Calculations on a surface Al atom (bonded to 6 Ru and 2 Al, and to 2 F of the adsorbate; 0.2 Å above the adsorbate-free surface's top heavy atom) beside reacted SF6 (split into F3S (on Ru), 2 × F (on Al and Ru) and F (on Al)) on pristine RuAl (110) facet (areal coverage of 1.00 per square nanometer) with PBEsol ΔSCF on r²SCAN+rVV10 geometries (remark: its lab check passed, but had no case like this; other products may be lower) yield an Al 2p3/2 CLS relative to the substrate component of 1.31 eV. With PBEsol ΔSCF on r²SCAN+rVV10 geometries, we obtain for a surface Al atom (bonded to 3 N, and to C of the adsorbate; 0.1 Å above the adsorbate-free surface's top heavy atom) beside reacted AlMe3 (split into C2H6Al (on Al and N) and CH3 (on Al)) on pristine AlN (10-10) facet (areal coverage of 1.08 per square nanometer) (remark: its lab check passed, but had no case like this; other products may be lower) an Al 2p3/2 CLS relative to the substrate component of -0.07 eV. With HSE06 ΔSCF on r²SCAN+rVV10 geometries, we obtain for a surface Al atom (bonded to 3 O, and to Cl of the adsorbate; 0.3 Å above the adsorbate-free surface's top heavy atom; one of 3 alike) beside reacted SnCl4 (split into Cl3Sn (on Al and O) and Cl (on Al)) on bare α-Al2O3(0001) (coverage 0.73 per nm²) (remark: its lab check passed, but had no case like this; other products may be lower) an Al 2p3/2 CLS relative to the substrate component of 0.87 eV. Calculations on a surface Al atom (bonded to 6 Ni and 4 Al, and to C of the adsorbate; level with the adsorbate-free surface's top heavy atom) beside reacted CF (split into C (on Al and Ni) and F (on Al)) on pristine NiAl (110) facet (areal coverage of 1.08 per square nanometer) with PBEsol ΔSCF on r²SCAN+rVV10 geometries (remark: its lab check passed, but had no case like this; other products may be lower) yield an Al 2p3/2 CLS relative to the substrate component of 0.18 eV.